We ran r2SCAN on an excess chlorine atom in a-Ta50Si20N30 (mean value for the set of cells) (remark: not checked against measurements; a site's energy may be too low, if the glass itself settled; a most stable site has a host atom moved to another place, and a lower one may have been missed; the glass itself settled at a site, which makes this unsure; a learned potential made the glass) and found that its zero-point correction to the solution energy at the most stable site (from Cl2 gas) is 0.03 eV. When an extra H atom in amorphous Ti47N33O20 (mean over cells) is calculated with r2SCAN (remark: not checked against measurements; a learned potential made the glass), the zero-point correction to the solution energy at the most stable site (from H2 gas) is 0.08 eV, the zero-point correction to the activation energy of permeation (from H2 gas) is 0.02 eV and the zero-point correction to the activation energy of diffusion is -0.06 eV. We ran r2SCAN on an excess bromine atom in a-MoN (mean value for the set of cells) (remark: not checked against measurements; a site's energy may be too low, if the glass itself settled; a most stable site has a host atom moved to another place, and a lower one may have been missed; the glass itself settled at a site, which makes this unsure; a learned potential made the glass) and found that its zero-point correction to the solution energy at the most stable site (from Br2 gas) is 0.02 eV. When an excess chlorine atom in a-Ti42C17N41 (mean value for the set of cells) is calculated with r2SCAN (remark: not checked against measurements; a site's energy may be too low, if the glass itself settled; a most stable site has a host atom moved to another place, and a lower one may have been missed; a learned potential made the glass), the zero-point correction to the solution energy at the most stable site (from Cl2 gas) is 0.03 eV.